crystal  case  functional  remark  segregation energy from substitutional solution in bulk ruthenium (negative when the solute is bound) [eV]
W atom at the [12̄10]-axis symmetric tilt grain boundary on the (101̄2) plane of hcp Ru  segregation site: most open Ru, boundary area per solute atom = 0.69 nm²  DFT-r2SCAN  this method missed its lab check  -0.20